Simulation summary

HfTi3C2N2 [P4mm, #99], (110) facet, thickness t = 10.9 Å
functional: MS1
density of states N(E) averaged over approximately E_F ± 0.2 eV: 0.259 states/eV per atom